Calculated properties

[a hydrogen-like model (on r2SCAN's band mass)] zinc-blende Ge0.5Si0.5, Ga_Si center (remark: a hydrogen-like estimate): depth of the defect's deepest level from the nearer band edge = 0.03 eV, gallium acceptor depth relative to the valence band edge = 0.03 eV
[r2SCAN] gallium(III) telluride (Ga2Te3) (Imm2): cell volume per atom = 32.3 Å³/atom
[r2SCAN] SrTaN2 (P4/nmm): cell volume per atom = 15.8 Å³/atom
[r2SCAN+rVV10] trivanadium pentoxide (V3O5) (Cmcm), (110) slab: γ_surf = 1.09 J/m^2
[HSE06] BaCl2OSr (C2/m): calculated minimum direct band gap = 5.03 eV
[r2SCAN+rVV10] (231)-oriented ordered Sn0.2Ge0.8 surface (I41/a): workfunction = 4.87 eV
[HSE06] Sn2Te5 (C2/m): calculated minimum direct band gap = 0.81 eV
[the study of adsorption in HSE06 (starting from r2SCAN's structures)] (110)-oriented In2N4SiZn surface (Pmn21): E_ad of O using HSE06 = 2.13 eV, E_ad of S using HSE06 = -0.73 eV, difference in adsorption energies (O minus S) at the HSE06 level = 2.86 eV
[HSE06] lanthanum dysprosium oxide (LaDyO3) (Pnma) (remark: 4f levels left out): calculated minimum direct band gap = 6.31 eV
[HSE06] FO7SbZn5 (Pmn21): cell volume per atom = 11.4 Å³/atom
[r2SCAN+rVV10] In3AlSe4 (I-42m): ΔE_f = -0.67 eV per atom
[r2SCAN] LiMnP3O9 (P212121) (remark: the magnetic order is undecided): magnetic moment = 0.00 Bohr magnetons per atom
[r2SCAN+rVV10] yttrium disilicate (Y2Si2O7) (C2/c): crystallographic density D_x = 4.28 g/cc, cohesive energy of the solid = 6.93 eV per atom [measured: Y2Si2O7 (β, C2/m): density 4.02 g/cm³ (theoretical (X-ray) density)]
[r2SCAN] Ba4O6Po (R-3c): shear modulus G = 34 GPa, modulus of elasticity = 88 GPa
[r2SCAN] Cl5CuNa4 (C2/m): STH binding energy = 1.30 eV, depth of the in-gap state of the self-trapped hole = 2.37 eV
[r2SCAN] MoGeSi (Pnma): ΔE_f = -0.26 eV per atom